Simulation summary

1. gas-phase reaction Bi(NMe2)2 → Bi(NMe2) + NMe2: r2SCAN-D4//PBE0-D3(BJ) (remark: not checked against measurements; a ground state's spin is unsure) bond dissociation enthalpy, ΔH_298 117.8 kJ/mol
2. gas-phase reaction WOF4 → WF4 + O: ωB97M-V//PBE0-D3(BJ) (remark: not checked against measurements) bond dissociation enthalpy, ΔH_298 666.0 kJ/mol, Gibbs free energy of reaction at 298 K and 1 bar 621 kJ/mol, Gibbs free energy of reaction at 500 K and 1 bar 590 kJ/mol, Gibbs free energy of reaction at 700 K and 1 bar 559 kJ/mol